DFT results

With r²SCAN+D3(BJ), we obtain for C₄H₄FN₃O in P2₁/c, no. 14 (under an applied pressure of 2 GPa) a mh* (harmonic average over directions) of 2.820 mₑ.